{"compound": "delafossite CuAlO2", "space_group": "R-3m", "method": "LDA", "E_form [eV atom⁻¹]": -2.42}
{"compound": "ordered Ge0.5Si1.5C3", "space_group": "R3m", "system": "at 1.5 GPa", "method": "GFN1-xTB (tight binding)", "atomic volume [Å³/atom]": 10.5}
{"compound": "Mo2SSe2Te", "space_group": "Pm", "system": "-1% uniaxial strain along [010]", "method": "rev-vdW-DF2", "theoretical band gap [eV]": 0.62}
{"compound": "ordered Ge0.5Si0.5O2", "space_group": "I41md", "system": "-0.5% biaxial strain in the (001) plane", "method": "CHGNet 0.3.0 (machine-learned potential)", "atomic volume [Å³/atom]": 8.8}